DFT results

Within DFT-LDA, Cs2CdCl2F2 [I4/mmm, #139] (remark: doubtful: it includes the strain energy of another functional's geometry) is found to have an energy of mixing from Cs2CdCl4 and Cs2CdF4 in the I4/mmm structure of 85.58 meV/atom.